DFT results

When Ba on Hf's site next to N on O's site in monoclinic HfO2 (P21/c) (charge +2, spin 1/2, on the O site with 3 Hf at a mean 2.08 Å, about C1 symmetry, nucleus: Ba with 9 O at 2.32 to 3.16 Å and 1 N at 2.85 Å, part of the defect, 2.85 Å from the atom with the most spin) is calculated with DD-PBE0 on HSE06 geometries, the e²qQ/h of ¹³⁷Ba is 169 MHz and the integrated spin magnetization in the atom's Voronoi volume is 0.002 electrons.